A (110) slab of ZnMoZrHf (F4̄3m) (7.0 Å thick) was studied in r2SCAN+SOC, where its WF equals 4.32 eV.

Cu₃RuY₄ (P4/mmm) was studied in PBEsol (remark: without LO-TO splitting), where its highest optical phonon frequency at Γ equals 199 cm^-1.

Within HLE16, Hg₂CdSnSe₄ (I4̄2m) is found to have a conduction-band effective mass of 0.38 m_e.

The (010) surface of GdNbO4 (C2/c) (16.5 Å film) was studied in HISS, where its conduction band minimum below the vacuum level equals 3.16 eV.

Within TM, Cs4Sn2Br3ClI4 (C2/m) (remark: doubtful: it includes the strain energy of another functional's geometry) is found to have a ΔE_f of -1.50 eV/atom.

Within PBEsol, substitutional Au on the Ag site (next to 3 In and 6 Sr) in InAgSr (P31m) (1 of 9 replaced) is found to have a ΔE_sub of -0.85 eV.

Sn₃GaPd₂Sc₆ (I4mm) was studied in HSE06, where its density of states N(E) averaged over approximately E_F ± 0.4 eV equals 0.532 states/eV per atom and its formation energy referenced to the P4/mmm phases of Sc₃PdGa₂ and Sc₃PdSn₂ equals 9.956 meV/atom.

Within r2SCAN, a (110) slab of AgNiMg₂ (Fm3̄m) (8.9 Å thick) is found to have a density of states N(E) averaged over approximately E_F ± 0.2 eV of 0.439 states/eV per atom.